DFT results

| Compound | Symmetry | Case | Functional | Excess relaxation volume of the pair over the two separated defects combined [Å³] | max. displacement of a matrix atom [angstrom] | Partial charge on aluminum from Bader analysis [e] | Nearest Al–Cu separation [angstrom] | off-center displacement of Al [angstrom] | Partial charge on chlorine from Bader analysis [e] |
|---|---|---|---|---|---|---|---|---|---|
| cubic Cu | Fm-3m, #225 | Al_Cu–Cl_Cu defect pair, 108-site supercell, 3.77 Å apart, on lattice sites 3.57 Å apart, sharing 4 host neighbours | r²SCAN | 0.3 | 0.11 | 1.73 | 2.54 | 0.01 | -0.61 |